HSE06 hybrid DFT predicts that In2AlGa2P4As (space group Cm) (remark: doubtful: it includes the strain energy of another functional's geometry) has an energy of mixing from In2Al3P4As and In2Ga3P4As in the Imm2 structure of -0.938 meV/atom.